* ordered DySe0.5S0.5 (R3m, no. 160), (01-12) facet: RPBE (remark: on the Dy side of (01−12), next to Dy) RPBE energy barrier for N2 dissociation from the molecularly adsorbed state 1.66 eV, activation barrier Ea for dissociating gaseous N2 on the surface, calculated with the RPBE functional 0.39 eV, RPBE energy of N2 fragments coadsorbed on neighboring sites -2.88 eV, RPBE transition-state energy for N2 dissociation 0.393 eV
* Hf3Cu2Ge3 (Cmcm), (130) surface: RPBE (remark: on (130), next to Hf) RPBE energy barrier for N2 dissociation from the molecularly adsorbed state 1.06 eV
* ZrMoSi (Pnma), (101) surface: RPBE (remark: on (101), next to Mo and Zr) RPBE energy barrier for N2 dissociation from the molecularly adsorbed state 1.20 eV, RPBE energy of N2 fragments coadsorbed on neighboring sites -4.10 eV
* Ti2V2Co (I4/mmm, no. 139), (110) facet: RPBE (remark: on (110), next to Ti and V) RPBE energy barrier for N2 dissociation from the molecularly adsorbed state 0.75 eV, RPBE energy of N2 fragments coadsorbed on neighboring sites -5.24 eV
* Ti4CH3 (R-3m, no. 166), (0001) facet: RPBE (remark: on the Ti side of (0001), next to Ti) RPBE energy barrier for N2 dissociation from the molecularly adsorbed state 0.62 eV, RPBE energy of N2 fragments coadsorbed on neighboring sites -5.38 eV, RPBE transition-state energy for N2 dissociation -2.66 eV
* Th2Ir5B4 (Fmmm, no. 69), (010) facet: RPBE (remark: on the Th2Ir side of (010), next to Ir and Th) RPBE energy barrier for N2 dissociation from the molecularly adsorbed state 0.87 eV, RPBE energy of N2 fragments coadsorbed on neighboring sites -1.52 eV, RPBE transition-state energy for N2 dissociation -0.004 eV
* ordered Hf1.5Ti0.5N (Pm, no. 6), (101) facet: RPBE (remark: on the Ti side of (101), next to Hf and Ti) RPBE energy barrier for N2 dissociation from the molecularly adsorbed state 0.82 eV, RPBE transition-state energy for N2 dissociation -1.068 eV, RPBE energy of N2 fragments coadsorbed on neighboring sites -3.80 eV
* WCo (P6_3/mmc, no. 194), (10-10) facet: RPBE (remark: on (10−10), next to Co and W) RPBE energy barrier for N2 dissociation from the molecularly adsorbed state 0.58 eV, RPBE energy of N2 fragments coadsorbed on neighboring sites -1.15 eV, RPBE transition-state energy for N2 dissociation -0.213 eV
* Th4AlGe (I422, no. 97), (110) facet: RPBE (remark: on the second side of (110), next to Th) RPBE energy barrier for N2 dissociation from the molecularly adsorbed state 0.80 eV, RPBE transition-state energy for N2 dissociation -1.795 eV, RPBE energy of N2 fragments coadsorbed on neighboring sites -4.16 eV
* Hf2Cu2In (P4_2/mnm, no. 136), (101) facet: RPBE (remark: on (101), next to Cu, Hf and In) RPBE energy barrier for N2 dissociation from the molecularly adsorbed state 1.09 eV, activation barrier Ea for dissociating gaseous N2 on the surface, calculated with the RPBE functional 0.04 eV, RPBE energy of N2 fragments coadsorbed on neighboring sites -2.06 eV, RPBE transition-state energy for N2 dissociation 0.041 eV
* Cr3NiP4 (Pm, no. 6), (101) facet: RPBE (remark: on the second side of (101), next to Cr and P) RPBE energy barrier for N2 dissociation from the molecularly adsorbed state 2.00 eV, activation barrier Ea for dissociating gaseous N2 on the surface, calculated with the RPBE functional 1.87 eV, RPBE transition-state energy for N2 dissociation 1.865 eV
* Mn2FeAl (Imm2, no. 44), (112) facet: RPBE (remark: on the first side of (112), next to Fe and Mn) RPBE energy barrier for N2 dissociation from the molecularly adsorbed state 1.02 eV, activation barrier Ea for dissociating gaseous N2 on the surface, calculated with the RPBE functional 0.58 eV, RPBE transition-state energy for N2 dissociation 0.584 eV